1. SnSi3CGe3 (010) in Cm, 11.4 Å slab: BLYP workfunction 3.98 eV
2. α-Ta2C (10-10) in P-3m1, 10.7 Å slab: PBEsol workfunction 3.70 eV